Computed values

Formula	Symmetry	Case	Method	Electronic DOS in a window of about ±0.4 eV centered on the Fermi energy [states/eV per atom]	Spin polarisation near the Fermi level [%]	net spin magnetisation per cell [μ_B]	Largest local spin magnetic moment μ_spin [μ_B]
FeCoNiB3	Cm	Cu substituting for Ni (CuNi) (site 2 of 2), 1/6 substitution	PBEsol	0.480	-4.14	3.35	0.685